AlZr (space group Cmcm), C_i center; RPBE (remark: not checked against measurements); formation energy above that of the most favorable C site, at the Zr-rich extreme where the formation energy of a native defect falls to zero: 0.00 eV; formation energy above that of the most favorable C site, at the Al-rich extreme where the formation energy of a native defect falls to zero: 0.00 eV; defect formation energy relative to the lowest-energy C site, with chemical potentials halfway between their extremes: 0.00 eV
a-InGaZnO (In:Ga:Zn = 1:1:2), O atom (bonded to 2 In and 2 Zn; 3.66 Å from the defect) at an O vacancy (charge 0; the missing O was bonded to 3 In and 1 Zn; nearest metals In at 1.8 Å, Zn at 1.8 Å, In at 2.2 Å, In at 2.9 Å and Zn at 3.7 Å); LAK on r2SCAN geometries (remark: such values missed their lab check; a learned potential made the glass); C_Q (e²qQ/h) of ¹⁷O: 1.96 MHz
gas-phase reaction Ru(EtCp)2 + Si(OH)(NH2)3 → Ru(OSi(NH2)3)(EtCp) + EtCpH, second reactant: a molecular model of a silanol on nitride; surface modeled: silicon nitride; EtCpH: 1-ethylcyclopentadiene; PBE0-D3(BJ)//ωB97X-D3(BJ) (remark: not checked against measurements; the new group bends back onto the metal, which a surface may not allow); enthalpy of reaction at 298 K: 201.1 kJ mol⁻¹
NF3 on the hydroxylated (-111) facet of monoclinic-phase HfO2 bearing both terminal (2.3 nm⁻²) and bridging (2.3 nm⁻²) OH, not dissociated, surface concentration 0.76E14 cm-2; r2SCAN+rVV10 (remark: at best metastable, as a reacted form is lower in r2SCAN+rVV10); adsorption-induced deformation energy of the surface: 0.02 eV; molecular deformation energy on adsorption: 0.02 eV; interaction energy between the distorted adsorbate and distorted surface: -0.54 eV; nonlocal dispersion contribution to the adsorption energy: -0.23 eV; change in zero-point energy upon adsorption: 0.04 eV; highest harmonic vibrational frequency of the adsorbate: 1072 cm-1
ZrF4(100) in the β phase, ligand transfer F* + AlCl3 → Cl* + AlFCl2, which hands Cl to a top Zr atom (originally bonded to 6 F), 1.54 nm² supercell; r2SCAN+rVV10; q_Bader(Zr, reacting atom) at the TS: 2.83 e; q_Bader(F, reacting atom) at the TS: -0.85 e; q_Bader(Al, reacting atom) at the TS: 2.54 e; q_Bader(Cl, reacting atom) at the TS: -0.62 e
gaseous [AlBr3]2, name: aluminium tribromide dimer; ωB97M-V//ωB97X-D3(BJ); Br 4p contribution to the hole orbital after ionisation without geometry relaxation: 99 %; RMS radius of the orbital vacated by vertical ionization: 2.4 Å
amorphous In-Ga-Zn oxide (In:Ga:Zn = 5:1:6), O atom (neighbours Zn at 1.96 Å (which has 4 O), Zn at 1.99 Å (4 O), In at 2.05 Å (5 O); 3.53 Å from the defect) at an O vacancy (charge 0; the missing O was bonded to 2 In and 1 Ga; nearest metals Ga at 1.5 Å, In at 1.8 Å, Zn at 3.2 Å, In at 3.3 Å and Zn at 3.4 Å), 1 eV broadening, energy scale calibrated to ZnO's measured peak; LAK with a full core hole on r2SCAN geometries (remark: such values missed their lab check; a learned potential made the glass; includes a lasting rearrangement of the glass); O K-edge absorption onset at a cross section of 0.25 Mb: 531.02 eV; E_centroid (O K-edge XAS, 528–548 eV): 538.24 eV; 1st peak energy in O K-XANES (of 4 peaks): 533.6 eV; O K-edge absorption peak energy (2nd of 4 peaks): 535.5 eV; oxygen K-edge NEXAFS peak position (3rd peak out of 4): 540.0 eV; E_peak (O K-edge XAS, peak 4 of 4): 544.7 eV
fragmentation of surface-bound Mo((CH3)3CNH)(NH) into Mo(NH) and (CH3)3CNH adsorbates on Mo/N-terminated beta-Mo2N(001); harmonic transition-state theory on r2SCAN+rVV10//rev-vdW-DF2 (remark: the same calculation in rev-vdW-DF2 missed its lab check on barriers; the program warned about an electronic state; no saddle was found on the path); log10 of the reverse reaction rate per site in s⁻¹ at unit coverages and 300 °C: 12.9
amorphous La2O3 with one added Na atom, net charge +1, Fermi energy at midgap, cell average over ground-state sites; r2SCAN (remark: not checked against measurements; a learned potential made the glass; the glass settled further in some cells); solution energy referenced to bulk Na: -1.30 eV; solution energy (atomic Na reference): -2.37 eV
O2 adsorbed on amorphous SiO2 with 4.1 F per nm², coverage 0.69 per nm², intact; rev-vdW-DF2//r2SCAN+rVV10 (remark: not checked against measurements; one small patch, and a learned potential made the glass; the surface is metastable, as it has a lower form); adsorption energy E_ads (negative = exothermic): -0.16 eV
W5Si3 (space group I4/mcm), off-center O on Si's site, the 4a Si site; PBEsol + defect scattering theory (remark: not checked against measurements; spin-orbit coupling would change it); direction-averaged residual resistivity per atomic percent in the dilute limit: 41.1 μΩ cm per at.%
second transition state in the aqueous cleavage of the Si-N bond of SiF3-NHSiH3 (a cluster model of silicon nitride) by water (helped by H2PO4⁻), 3 further explicit waters, etchant at 1 mol/L, associative path; at this point: H transfer; B3LYP-D4/C-PCM; Si–N distance to the leaving group: 1.797 Å; imaginary frequency magnitude: 986 cm-1